Within MVS, a (010) slab of Ca<sub>2</sub>PtAu in Amm2 (3.9 Å thick film) is found to have a WF of 2.60 eV.
Within r²SCAN+SOC, a (11-20) slab of ZrNbRuC in P-6m2 (7.8 Å thick film) is found to have a WF of 3.51 eV.